Simulation summary

Formula, Method, Optical depth of the first electron [eV], Binding energy [eV]
three-coordinate oxygen vacancy neighboring titanium and magnesium in the polar HfO₂ polymorph at a relative chemical potential Δμ(O) of −4.5 eV, "VASP (HSE06 single points, Freysoldt)", 3.62, 1.94